First-principles data

According to r2SCAN, hexagonal Zr6RuGe2 in P-62m, No. 189 has an absorption of a small sphere in water (400 to 700 nm) of 15 μm²/μm³ and an absorption of a small sphere in water (700 to 1350 nm) of 5.0 μm²/μm³.